We ran r2SCAN on NbSn3 [Imm2, no. 44] and found that its resistivity–mean free path product along the worst axis is 36.9 ×10⁻¹⁶ Ω m².
When TiCoPtIn [F-43m] is calculated with r2SCAN, the formation energy is -0.57 eV per atom.
When CuMnIO6 [P42nm] is calculated with r²SCAN + spin-orbit coupling, the mL(Cu) with spins along the c direction is 0.044 μB, the mL(Mn) with spins along the c direction is -0.011 μB, the Cu orbital moment for magnetization along the a axis is 0.057 μB and the Mn orbital moment for magnetization along the a axis is -0.014 μB.
We ran r²SCAN shifted to the HSE06 gap on Ra3Ti2O7 [I4/mmm, no. 139] and found that its n∞ is 2.20, its clamped-ion dielectric permittivity ε(∞) is 4.83, its RI at 589 nm is 2.28, its Δn(λ → ∞) is 0.046, its birefringence at 589 nm is 0.048 and its reciprocal dispersive power is 19.
We ran HSE06 on Ca6GaN5 [P63/mcm, no. 193] and found that its calculated min. direct gap is 1.81 eV and its calculated band gap including spin-orbit coupling is 1.63 eV.
We ran r2SCAN on CaCoGe2 [Cmcm, no. 63] (remark: metallic, and in good metals electrons carry most of the heat) and found that its Pugh ratio (K/G) is 2.85, its longitudinal wave speed cL is 4.85 km/s, its shear sound velocity is 2.37 km/s, its mean sound speed is 2.66 km/s, its Debye temperature is 302 K and its glass limit of κ_lat is 0.77 W/m-K.
We ran r2SCAN on AuSe2 [P21/m, no. 11] and found that its modulus of rigidity (G) is 15.7 GPa, its Young modulus is 40.1 GPa, its Poisson coefficient is 0.27, its ρ is 8.18 g cm⁻³, its modulus of hydrostatic compression is 24.5 GPa and its universal anisotropy index A^U is 3.4.
We ran r²SCAN + spin-orbit coupling on CaAgP [F-43m] and found that its valence-band split-off energy is 0.060 eV, its valence-band spin splitting is 0.00 meV and its spin-orbit-induced spin splitting in the conduction band is 0.00 meV.
We ran r2SCAN on HfTi2Ir [Immm, no. 71] and found that its Fermi-level DOS including spin-orbit effects is 0.71 per eV per atom and its E_coh with spin-orbit coupling is 6.03 eV per atom.
When CsGaNpBr6 [P312, no. 149] is calculated with r²SCAN+U, the average volume per atom is 44.3 Å³ per atom.
When Ir2ZnB [Cmcm] is calculated with r2SCAN, the per-atom electron population of the occupied Ir(5d) states is 8.1, the centroid of the occupied Ir 5d PDOS (EF = 0) is -3.48 eV, the per-atom electron population of the occupied Zn(3d) states is 10, the centroid of the occupied Zn 3d PDOS (EF = 0) is -7.40 eV, the per-atom electron population of the occupied B(2p) states is 2.5 and the centroid of the occupied B 2p PDOS (EF = 0) is -5.42 eV.
We ran r2SCAN on PtAl4Si [P4/mmm, no. 123] (remark: metallic, and in good metals electrons carry most of the heat) and found that its κe (Wiedemann–Franz, 300 K) is 38 W/m-K, its Pugh ratio (K/G) is 2.25, its longitudinal wave speed cL is 5.83 km/s, its shear sound velocity is 3.08 km/s, its mean sound speed is 3.44 km/s, its Debye temperature is 396 K and its glass limit of κ_lat is 0.99 W/m-K.
We ran r2SCAN on La2Co2Al [Cmmm, no. 65] and found that its ωp is 2.85 eV, its root-mean-square Fermi velocity is 3.76 ×10⁵ m/s, its ρ0λ product is 23.8 ×10⁻¹⁶ Ω m², its lowest Drude plasma frequency is 2.19 eV, its maximum plasma frequency is 3.17 eV and its ρ0λ along the best axis is 19.7 ×10⁻¹⁶ Ω m².
We ran r2SCAN on PdCuAg14 [Amm2, no. 38] and found that its principal component of the electric field gradient at the palladium site is 0.58 ×10²¹ V/m², its EFG asymmetry parameter η at the Pd site is 0.39, its magnitude of the Pd quadrupole coupling constant is 9.20 MHz, its highest nuclear quadrupole resonance frequency of palladium is 2.68 MHz, its principal component of the electric field gradient at the copper site is -1.39 ×10²¹ V/m² and its EFG asymmetry parameter η at the Cu site is 0.28.
We ran r2SCAN on MgZrIn2 [P4/mmm, no. 123] and found that its unscreened intraband plasma energy is 4.82 eV, its unscreened plasma energy (minimum over polarisation directions) is 4.73 eV, its lowest plasmon energy is 13.22 eV, its opaque-surface solar absorptance α_sol is 46 %, its fraction of daylight transmitted by a 10-nm-thick film is 20 % and its width of the energy range where the principal components of Re ε differ in sign is 0.00 eV.
When CaMo2O4 [Cmcm, no. 63] is calculated with r²SCAN+U, the formation energy is -2.36 eV per atom.
We ran r²SCAN shifted to the HSE06 gap on BaNiN3 [C2/m, no. 12] and found that its n∞ is 2.52, its clamped-ion dielectric permittivity ε(∞) is 6.34, its RI at 589 nm is 3.21, its Δn(λ → ∞) is 1.185, its birefringence at 589 nm is 1.779 and its direct absorption onset at α = 1 μm⁻¹ is 1.88 eV.
We ran r2SCAN on Pt6Zn5In [Immm, no. 71] and found that its unscreened intraband plasma energy is 7.01 eV, its unscreened plasma energy (minimum over polarisation directions) is 6.12 eV, its lowest plasmon energy is 15.54 eV, its Q_LSP (−ε′/ε″) at 633 nm is 0.37, its opaque-surface solar absorptance α_sol is 35 % and its fraction of daylight transmitted by a 10-nm-thick film is 33 %.
When Sr8NiZn2 [C2/m, no. 12] is calculated with r²SCAN+rVV10, the slope of ln(magnetic moment) vs. ln(volume) is -0.35 and the modulus of hydrostatic compression is 14.5 GPa.
We ran r2SCAN on Sc2MgSn2 [Cmc21, no. 36] and found that its Fermi-level DOS including spin-orbit effects is 0.22 per eV per atom.
We ran r2SCAN on PaAs2 [P4/nmm, no. 129] and found that its 400–700 nm absorption cross section per volume of a sphere in water in the small-particle limit is 12 μm²/μm³ and its 700–1350 nm absorption cross section per volume of a sphere in water in the small-particle limit is 4.2 μm²/μm³.
We ran r2SCAN on ScSe [P-6m2, no. 187] and found that its magnetisation μ0M is 0.25 T and its spin polarization of the density of states at the Fermi level is -18 %.
We ran r2SCAN on Zr5Ru4Pd [P4/mmm, no. 123] and found that its per-atom electron population of the occupied Zr(4d) states is 2.9, its centroid of the occupied Zr 4d PDOS (EF = 0) is -2.84 eV, its per-atom electron population of the occupied Ru(4d) states is 7.4, its centroid of the occupied Ru 4d PDOS (EF = 0) is -2.76 eV, its per-atom electron population of the occupied Pd(4d) states is 9.2 and its centroid of the occupied Pd 4d PDOS (EF = 0) is -3.65 eV.
We ran r2SCAN on Pd7SnBi2As2 [I4/mmm, no. 139] and found that its ωp is 4.35 eV, its root-mean-square Fermi velocity is 6.95 ×10⁵ m/s, its ρ0λ product is 19.5 ×10⁻¹⁶ Ω m², its lowest Drude plasma frequency is 1.59 eV, its maximum plasma frequency is 5.21 eV and its ρ0λ along the best axis is 13.8 ×10⁻¹⁶ Ω m².
When HfNiGa [P-62c, no. 190] is calculated with r2SCAN, the per-atom electron population of the occupied Ga(4p) states is 2.5 and the centroid of the occupied Ga 4p PDOS (EF = 0) is -3.22 eV.
When Sc3Zr2Al3 [Immm] is calculated with r2SCAN, the magnetization M is 0.00 μB per atom.
We ran r2SCAN on Li2Pb3PuS6 [C2/m, no. 12] and found that its calculated min. direct gap is 0.64 eV and its calculated band gap including spin-orbit coupling is 0.44 eV.
When SrCu5In2 [Immm, no. 71] is calculated with r2SCAN, the average volume per atom is 18.4 Å³ per atom.
We ran r²SCAN+rVV10 on RbTlCaBr4 [I4mm, no. 107] and found that its principal component of the electric field gradient at the calcium site is -0.189 ×10²¹ V/m², its EFG asymmetry parameter η at the Ca site is 0.00, its magnitude of the Ca quadrupole coupling constant is 0.186 MHz and its highest nuclear quadrupole resonance frequency of calcium is 0.040 MHz.
We ran r²SCAN+rVV10 on C12H14ClNO2S [P-1, no. 2] and found that its energy above the convex hull is 219 meV per atom, its cohesive energy of the solid is 4.71 eV per atom and its ρ is 1.46 g cm⁻³.
We ran r²SCAN shifted to the HSE06 gap + spin-orbit coupling on CsAt2 [I4/mmm, no. 139] and found that its ordinary refractive index at 589 nm is 1.91 and its refractive index along the c axis at 589 nm is 1.42.
When SrUNbO6 [P-31c, no. 163] is calculated with r²SCAN+U, the in-plane (ab) electron effective mass is 7.0 m_0.